At the DFT (PBEsol) level, the point defect C_N (site 6 of 8) in ZnN6 in C2, monoclinic (8.33% C) shows a net spin moment of the cell of 1 μB and a largest spin moment on one atom of 0.303 μB.
At the DFT (PBEsol) level, the point defect V_Br⁰ (site 2 of 2) in K2SrSnBr6 in R3, rhombohedral (30-atom cell) shows a net spin moment of the cell of 1 μB and a largest spin moment on one atom of 0.309 μB.
At the DFT (PBEsol) level, the point defect Br_N in indium(III) nitride in F-43m, cubic (1 in 16) (remark: doubtful) shows a net spin moment of the cell of 0.491 μB and a largest spin moment on one atom of 0.017 μB.
At the DFT-LDA level, the point defect W_Si in Bi2Si3O9 in P6_3/m, hexagonal (1 in 6) shows a net spin moment of the cell of 2 μB and a largest spin moment on one atom of 1.338 μB.
According to r2SCAN meta-GGA, the point defect K_Sr in strontium dialuminate in C2/c, monoclinic (1 in 4) has a net spin moment of the cell of 1 μB and a largest spin moment on one atom of 0.444 μB.
At the AM05 level, Nb substituting for Ti in K2TiAs2 in Ibam (1 in 6) shows a net spin moment of the cell of 1 μB and a largest spin moment on one atom of 0.347 μB.
According to DFT-LDA, a neutral F interstitial in LiYB4H16 in P-42m (44-atom cell) has a net spin moment of the cell of 0.985 μB and a largest spin moment on one atom of 0.033 μB.
At the DFT (PBEsol) level, Cr substituting for Mg in geikielite (MgTiO3) in R-3 (1 in 14) shows a net spin moment of the cell of 4 μB and a largest spin moment on one atom of 2.710 μB.
At the PBEsol+U level, the point defect Pt_Si in orthorhombic magnesium silicon nitride in Pna2_1, orthorhombic (1 in 8) shows a net spin moment of the cell of 1.999 μB and a largest spin moment on one atom of 0.780 μB.
According to HSE06 hybrid DFT, the point defect V_Mg⁰ in ordered Mg0.25Cd0.5Zn0.25Se in P-42m, tetragonal (32-atom cell) (remark: doubtful) has a net spin moment of the cell of 0.250 μB and a largest spin moment on one atom of 0.034 μB.
According to r2SCAN+D3(BJ), the point defect Br_O (site 1 of 3) in moganite (silicon dioxide) in C2/c, monoclinic (1 in 24) has a net spin moment of the cell of 1 μB and a largest spin moment on one atom of 0.139 μB.
At the DFT (PBEsol) level, Ag substituting for Cd in Pt3CdO6 in Cmmm (1 in 4) (remark: doubtful) shows a net spin moment of the cell of 0.087 μB and a largest spin moment on one atom of 0.032 μB.
At the r2SCAN+rVV10 level, the point defect V_Ni⁰ (site 4 of 4) in RhCoNi4Al6 in Pmm2, orthorhombic (24-atom cell) (remark: doubtful) shows a net spin moment of the cell of 2.227 μB.
At the r2SCAN meta-GGA level, the point defect Fe_S⁰ in eldfellite (NaFeS2O8) (36-atom cell) (remark: not the ground state) shows a net spin moment of the cell of 17 μB and a largest spin moment on one atom of 4.060 μB.
At the DD-r2SCANH level, the point defect Fe_Ga (site 3 of 8) in ordered GaAs0.875Sb0.125 in Pm, monoclinic (1 in 16) shows a net spin moment of the cell of 3 μB and a largest spin moment on one atom of 3.279 μB.
According to HSE06 hybrid DFT, a neutral Li interstitial in MgVO2 in C2/m (32-atom cell) (remark: doubtful) has a net spin moment of the cell of 0.250 μB and a largest spin moment on one atom of 2.564 μB.